{"formula": "a-SiO2 (4.1 OH/nm²)", "case": "etch step (*O)2SiF2 + H2O(g) + H2O(g) → (*O)SiF2(OH) + *OH + H2O(g) (H2O breaking the Si-O back bond, with a second H2O as the proton's relay; once the site has reacted with 1 HF), 1.45 nm² slab cell, reaction at the Si with starting bonds of 1.57 and 1.58 Å to F and 1.60 and 1.61 Å to O, of which the 1.61 Å one is cleaved", "xc": "RPBE//r2SCAN+rVV10", "remark": "not checked against measurements; one patch of a glass that a learned potential made; one site of one small amorphous model; the surface is metastable, as it has a lower form", "combined adsorption energy E_ads of both molecules in the pre-reaction complex (negative if favourable) [eV]": -0.53}
{"formula": "β-Si3N4(0001) with 6.0 NH2 and 6.0 NH per nm²", "case": "etch step (*N)2(*NH)Si(OCH3) + HF(g) + H2O(g) → (*N)2SiF(OCH3)···*NH2 + H2O(g) (HF adding across the Si-N back bond (to *NH), with H2O as the proton's relay), 1.50 nm² cell", "xc": "RPBE//r2SCAN+rVV10", "remark": "not checked against measurements", "combined adsorption energy E_ads of both molecules in the pre-reaction complex (negative if favourable) [eV]": -0.65}